Task: estimate the B2GP-PLYP-D3(BJ)//ωB97X-D3(BJ) result for the gas-phase dissociative ionization e⁻ + AsH2(OtBu) → AsH(OtBu)⁺ + H + 2 e⁻ (remark: not checked against measurements).
Answer: thermodynamic threshold energy at 0 K 10.26 eV

Task: estimate the PBE0-D3(BJ)//ωB97X-D3(BJ) result for the gas-phase ion-pair formation e⁻ + BBr3(OMe2) → BBr2(OMe2)⁺ + Br⁻ + e⁻ (remark: not checked against measurements).
Answer: thermodynamic threshold energy at 0 K 6.14 eV

Q: What does CCSD(T)//ωB97X-D3(BJ) give for the gas-phase dissociative electron attachment e⁻ + TiF(NMe2) → Ti(NMe2)⁻ + F (remark: not checked against measurements)?
A: The thermodynamic threshold energy at 0 K is 5.81 eV.

Q: What does B2GP-PLYP-D3(BJ)//ωB97X-D3(BJ) give for the gas-phase dissociative electron attachment e⁻ + SiH3(iBu) → SiH2(iBu) + H⁻ (remark: not checked against measurements)?
A: The thermodynamic threshold energy at 0 K is 3.32 eV.

Q: What does r2SCAN-D4//ωB97X-D3(BJ) give for dissociative ionization of gaseous BrCl by electron impact to form Br⁺ + Cl + 2 e⁻ (remark: not checked against measurements)?
A: The thermodynamic threshold energy at 0 K is 14.05 eV.

Q: What does PBE0-D3(BJ)//ωB97X-D3(BJ) give for the gas-phase dissociative ionization e⁻ + WO2(NEtMe)2 → WO(NEtMe)2⁺ + O + 2 e⁻ (remark: not checked against measurements)?
A: The thermodynamic threshold energy at 0 K is 13.25 eV.

Task: estimate the B2GP-PLYP-D3(BJ)//ωB97X-D3(BJ) result for the gas-phase dissociative electron attachment e⁻ + InMe2(iBu) → InMe(iBu)⁻ + CH3 (remark: not checked against measurements).
Answer: thermodynamic threshold energy at 0 K 1.34 eV

Q: What does PBE0-D3(BJ)//ωB97X-D3(BJ) give for Cl⁻ formation from gaseous SiCl<sub>4</sub> by electron-induced ion-pair dissociation, leaving SiCl<sub>3</sub>⁺ (remark: not checked against measurements)?
A: The thermodynamic threshold energy at 0 K is 8.98 eV.

Task: estimate the B2GP-PLYP-D3(BJ)//ωB97X-D3(BJ) result for the gas-phase dissociative ionization e⁻ + InCl2(OCH2CF3) → InCl(OCH2CF3) + Cl⁺ + 2 e⁻ (remark: not checked against measurements).
Answer: thermodynamic threshold energy at 0 K 16.57 eV

Task: estimate the PBE0-D3(BJ)//ωB97X-D3(BJ) result for the gas-phase electron-impact dissociative ionization e + WOBr2 → WBr2⁺ + O + 2e (remark: not checked against measurements; a ground state's spin is unsure).
Answer: thermodynamic threshold energy at 0 K 15.34 eV

Q: What does B2GP-PLYP-D3(BJ)//ωB97X-D3(BJ) give for the gas-phase dissociative electron attachment e⁻ + TaMeCl3 → TaCl3⁻ + CH3 (remark: not checked against measurements; a ground state's spin is unsure)?
A: The thermodynamic threshold energy at 0 K is 1.60 eV.

Task: estimate the B2GP-PLYP-D3(BJ)//ωB97X-D3(BJ) result for the gas-phase dissociative ionization e⁻ + Et2O → OEt⁺ (rearranged) + C2H5 + 2 e⁻ (parent molecule: diethyl ether) (remark: this method's mean absolute error is over its lab check's limit).
Answer: thermodynamic threshold energy at 0 K 9.79 eV

Q: What does B2GP-PLYP-D3(BJ)//ωB97X-D3(BJ) give for the gas-phase dissociative ionization e⁻ + SiH3(NEtMe) → SiH2(NEtMe)⁺ + H + 2 e⁻ (remark: not checked against measurements)?
A: The thermodynamic threshold energy at 0 K is 9.82 eV.

Q: What does PBE0-D3(BJ)//ωB97X-D3(BJ) give for the gas-phase ion-pair formation e⁻ + Hf(MeCp)(NMe2) → Hf(MeCp)⁺ + NMe2⁻ + e⁻ (remark: not checked against measurements; a ground state's spin is unsure)?
A: The thermodynamic threshold energy at 0 K is 9.16 eV.

Task: estimate the B2GP-PLYP-D3(BJ)//ωB97X-D3(BJ) result for dissociative electron ionisation of an isolated (SiH<sub>3</sub>)<sub>2</sub>O molecule into SiH<sub>3</sub>⁺, neutral SiH<sub>3</sub>O and 2 outgoing electrons (remark: not checked against measurements).
Answer: thermodynamic threshold energy at 0 K 13.54 eV

Task: estimate the PBE0-D3(BJ)//ωB97X-D3(BJ) result for the gas-phase dissociative ionization e⁻ + Al(NEtMe)3 → Al(NEtMe)2⁺ + NEtMe + 2 e⁻ (remark: not checked against measurements).
Answer: thermodynamic threshold energy at 0 K 9.36 eV

Q: What does r2SCAN-D4//ωB97X-D3(BJ) give for the gas-phase ion-pair formation e⁻ + Nb(O)Me3 → Nb(O)Me2⁺ + CH3⁻ + e⁻ (remark: not checked against measurements)?
A: The thermodynamic threshold energy at 0 K is 10.37 eV.

Q: What does ωB97M-V//ωB97X-D3(BJ) give for the gas-phase dissociative electron attachment e⁻ + TiCp2Me2 → TiCpMe2 + Cp⁻ (remark: not checked against measurements)?
A: The thermodynamic threshold energy at 0 K is 1.28 eV.

Q: What does ωB97M-V//ωB97X-D3(BJ) give for the gas-phase dissociative ionization e⁻ + InPhCl2 → InPhCl + Cl⁺ + 2 e⁻ (remark: not checked against measurements)?
A: The thermodynamic threshold energy at 0 K is 16.98 eV.

Task: estimate the PBE0-D3(BJ)//ωB97X-D3(BJ) result for the gas-phase dissociative ionization e⁻ + ZnCl2(OMe2) → ZnCl2 + Me2O⁺ + 2 e⁻ (remark: not checked against measurements).
Answer: thermodynamic threshold energy at 0 K 10.28 eV

Q: What does ωB97M-V//ωB97X-D3(BJ) give for the gas-phase ion-pair formation e⁻ + Si(SiMe3)Cl2 → SiCl2⁻ + SiMe3⁺ + e⁻ (remark: not checked against measurements)?
A: The thermodynamic threshold energy at 0 K is 6.66 eV.

Task: estimate the ωB97M-V//ωB97X-D3(BJ) result for the gas-phase electron-impact dissociative ionization e + C<sub>2</sub>H<sub>3</sub> → C<sub>2</sub>H<sub>2</sub>⁺ + H + 2e (parent molecule: vinyl radical) (remark: not checked against measurements).
Answer: thermodynamic threshold energy at 0 K 12.69 eV

Q: What does PBE0-D3(BJ)//ωB97X-D3(BJ) give for the gas-phase dissociative ionization e⁻ + Mo(MeCp)(CO)2 → Mo(MeCp)(CO)⁺ + CO + 2 e⁻ (remark: not checked against measurements)?
A: The thermodynamic threshold energy at 0 K is 8.46 eV.

Q: What does B2GP-PLYP-D3(BJ)//ωB97X-D3(BJ) give for the gas-phase ion-pair dissociation e⁻ + MoBr(CO)3 → Mo(CO)3⁺ + Br⁻ + e⁻ (remark: not checked against measurements)?
A: The thermodynamic threshold energy at 0 K is 8.01 eV.

Q: What does PBE0-D3(BJ)//ωB97X-D3(BJ) give for the gas-phase dissociative electron attachment e⁻ + MgCp(NCO) → MgCp⁻ + NCO (remark: not checked against measurements)?
A: The thermodynamic threshold energy at 0 K is 3.82 eV.

Task: estimate the B2GP-PLYP-D3(BJ)//ωB97X-D3(BJ) result for the gas-phase dissociative ionization e⁻ + dmae → (CH3)2NCH2CHO + H⁺ + 2 e⁻ (parent molecule: 2-dimethylaminoethoxyl radical) (remark: not checked against measurements).
Answer: thermodynamic threshold energy at 0 K 14.20 eV

Task: estimate the r2SCAN-D4//ωB97X-D3(BJ) result for the gas-phase dissociative electron attachment e⁻ + SiH2(OEt)2 → SiH(OEt)2⁻ + H (remark: not checked against measurements).
Answer: thermodynamic threshold energy at 0 K 2.68 eV

Q: What does B2GP-PLYP-D3(BJ)//ωB97X-D3(BJ) give for the gas-phase dissociative electron attachment e⁻ + PdCpF → PdCp + F⁻ (remark: not checked against measurements; a ground state's spin is unsure; a structure keeps a stray imaginary mode)?
A: The thermodynamic threshold energy at 0 K is 0.35 eV.

Q: What does ωB97M-V//ωB97X-D3(BJ) give for the gas-phase dissociative electron attachment e⁻ + PH2Me → PH2 + CH3⁻ (remark: not checked against measurements)?
A: The thermodynamic threshold energy at 0 K is 3.01 eV.

Q: What does PBE0-D3(BJ)//ωB97X-D3(BJ) give for the gas-phase dissociative electron attachment e⁻ + MoCl5(SMe2) → MoCl4(SMe2) + Cl⁻ (remark: not checked against measurements)?
A: The thermodynamic threshold energy at 0 K is -1.77 eV.

Q: What does ωB97M-V//ωB97X-D3(BJ) give for the gas-phase dissociative electron attachment e⁻ + Nb(OEt)3 → Nb(OEt)2 + OEt⁻ (remark: not checked against measurements)?
A: The thermodynamic threshold energy at 0 K is 2.65 eV.

Task: estimate the B2GP-PLYP-D3(BJ)//ωB97X-D3(BJ) result for the gas-phase dissociative ionization e⁻ + AsH2Et → AsHEt + H⁺ + 2 e⁻ (remark: not checked against measurements).
Answer: thermodynamic threshold energy at 0 K 16.60 eV